First-principles data

Q: What does HSEsol give for Cs2SnP2 [Ibam] (remark: without LO-TO splitting)?
A: The top zone-centre optical mode is 341 cm^-1.